mercury tin bromide Hg2SnBr2 (space group R-3m); r²SCAN+rVV10; nearest-neighbour Sn–Br distance: 2.98 angstrom; dNN(Hg–Hg): 3.15 angstrom
cesium lithium thallium bromide Cs2LiTlBr6 (space group Fm-3m); r²SCAN+rVV10; nearest-neighbour Li–Br distance: 2.71 angstrom; nearest-neighbour Tl–Br distance: 2.75 angstrom; nearest-neighbour Cs–Br distance: 3.86 angstrom
GaUCl5 (space group C2/c); r²SCAN+U; nearest-neighbour U–Cl distance: 2.57 angstrom; nearest-neighbour Ga–Cl distance: 2.80 angstrom
C15H11BF2N2 (space group C2/c); r²SCAN+rVV10; nearest-neighbour C–H distance: 1.08 angstrom; nearest-neighbour C–N distance: 1.34 angstrom; nearest-neighbour B–F distance: 1.39 angstrom; dNN(C–C): 1.39 angstrom
cesium yttrium indium selenide CsYInSe3 (space group P21/m); r²SCAN+rVV10; nearest-neighbour In–Se distance: 2.62 angstrom; nearest-neighbour Y–Se distance: 2.80 angstrom; nearest-neighbour Cs–Se distance: 3.54 angstrom
Hf4Ag3Au (space group P4mm); r²SCAN; dNN(Ag–Ag): 2.85 angstrom; nearest-neighbour Hf–Au distance: 2.86 angstrom; nearest-neighbour Hf–Ag distance: 2.89 angstrom
manganese palladium ruthenium oxide MnPdRuO6 (space group C2/c); r²SCAN+U; nearest-neighbour Ru–O distance: 1.91 angstrom; nearest-neighbour Mn–O distance: 1.95 angstrom; nearest-neighbour Pd–O distance: 1.97 angstrom
HfTaFe2 intermetallic (space group P4/mmm); r²SCAN; nearest-neighbour Ta–Fe distance: 2.64 angstrom; nearest-neighbour Hf–Fe distance: 2.74 angstrom
Cs2NpO2(SO4)2 (space group P21/c); r²SCAN+U; nearest-neighbour S–O distance: 1.45 angstrom; nearest-neighbour Np–O distance: 1.76 angstrom; nearest-neighbour Cs–O distance: 3.07 angstrom
cesium rubidium indium chloride Cs2RbInCl4 (space group P2/m); r²SCAN+rVV10; nearest-neighbour In–Cl distance: 3.22 angstrom; nearest-neighbour Rb–Cl distance: 3.26 angstrom; nearest-neighbour Cs–Cl distance: 3.42 angstrom
silver copper fluoride AgCu2F6 (space group P21/c); r²SCAN; nearest-neighbour Cu–F distance: 1.89 angstrom; nearest-neighbour Ag–F distance: 2.09 angstrom
TiTa3Nb2 (space group Cmmm); r²SCAN; nearest-neighbour Ta–Nb distance: 2.85 angstrom; nearest-neighbour Ti–Ta distance: 2.85 angstrom
Zr2FeRu intermetallic (space group Fm-3m); r²SCAN; nearest-neighbour Zr–Fe distance: 2.80 angstrom; nearest-neighbour Zr–Ru distance: 2.80 angstrom
ZrAuAl2 (space group Cmcm); r²SCAN; nearest-neighbour Au–Al distance: 2.59 angstrom; nearest-neighbour Zr–Au distance: 2.96 angstrom
ZrTiNb2 (space group P4mm); r²SCAN; dNN(Nb–Nb): 2.81 angstrom; nearest-neighbour Ti–Nb distance: 2.83 angstrom; nearest-neighbour Zr–Nb distance: 3.01 angstrom
Nb4CoRh5 intermetallic (space group P-1); r²SCAN; nearest-neighbour Nb–Rh distance: 2.63 angstrom; nearest-neighbour Nb–Co distance: 2.64 angstrom
ScRhGa (space group Pnma); r²SCAN; nearest-neighbour Rh–Ga distance: 2.49 angstrom; nearest-neighbour Sc–Rh distance: 2.80 angstrom
sodium silver lead fluoride Na4Ag3PbF12 (space group Im-3); r²SCAN; nearest-neighbour Ag–F distance: 2.09 angstrom; nearest-neighbour Na–F distance: 2.20 angstrom; nearest-neighbour Pb–F distance: 2.82 angstrom
Cr2FeCo9 (space group P4/mmm); r²SCAN; dNN(Co–Co): 2.50 angstrom; nearest-neighbour Cr–Co distance: 2.50 angstrom; nearest-neighbour Fe–Co distance: 2.50 angstrom
MgAg2Au3 intermetallic (space group Cmmm); r²SCAN; nearest-neighbour Mg–Au distance: 2.82 angstrom; nearest-neighbour Ag–Au distance: 2.85 angstrom
Y2Pt4ZnAl3 intermetallic (space group P-4m2); r²SCAN; nearest-neighbour Pt–Al distance: 2.45 angstrom; nearest-neighbour Pt–Zn distance: 2.56 angstrom; nearest-neighbour Y–Pt distance: 3.10 angstrom
calcium tin sulfide CaSn2S3 (space group I4/mmm); r²SCAN; nearest-neighbour Ca–S distance: 2.83 angstrom; nearest-neighbour Sn–S distance: 2.86 angstrom
Ba5Au2Sn (space group I4/mcm); r²SCAN; dNN(Au–Au): 3.08 angstrom; nearest-neighbour Ba–Au distance: 3.45 angstrom; nearest-neighbour Ba–Sn distance: 3.74 angstrom
TiNbV (space group P4/nmm); r²SCAN; dNN(V–V): 2.63 angstrom; dNN(Nb–Nb): 2.78 angstrom; nearest-neighbour Ti–V distance: 2.80 angstrom
lithium tungsten oxide Li5WO5 (space group C2/m); r²SCAN+U; nearest-neighbour Li–O distance: 1.90 angstrom; nearest-neighbour W–O distance: 1.91 angstrom
potassium protactinium neptunium telluride K2PaNpTe4 (space group P2/m); r²SCAN+rVV10; nearest-neighbour Pa–Te distance: 3.14 angstrom; nearest-neighbour Np–Te distance: 3.17 angstrom; nearest-neighbour K–Te distance: 3.47 angstrom
CsNb2PS10 (space group Pc); r²SCAN+rVV10; nearest-neighbour P–S distance: 1.97 angstrom; dNN(S–S): 2.03 angstrom; nearest-neighbour Nb–S distance: 2.47 angstrom; nearest-neighbour Cs–S distance: 3.48 angstrom
BiFeO(AsO4) (space group P-1); r²SCAN+U; nearest-neighbour As–O distance: 1.68 angstrom; nearest-neighbour Fe–O distance: 2.03 angstrom; nearest-neighbour Bi–O distance: 2.11 angstrom
Ti5TaIn2 (space group I4/mmm); r²SCAN; nearest-neighbour Ti–Ta distance: 2.81 angstrom; dNN(Ti–Ti): 2.81 angstrom; nearest-neighbour Ti–In distance: 2.94 angstrom
ordered MgI0.5Br1.5 (space group P-3m1); r²SCAN+rVV10; nearest-neighbour Mg–Br distance: 2.69 angstrom; nearest-neighbour Mg–I distance: 2.87 angstrom
samarium nickel germanide SmNiGe3 (space group Cmmm); r²SCAN; nearest-neighbour Ni–Ge distance: 2.31 angstrom; nearest-neighbour Sm–Ge distance: 3.09 angstrom
Sc2Co3Pt intermetallic (space group R-3m); r²SCAN; dNN(Co–Co): 2.40 angstrom; nearest-neighbour Co–Pt distance: 2.61 angstrom; nearest-neighbour Sc–Co distance: 2.84 angstrom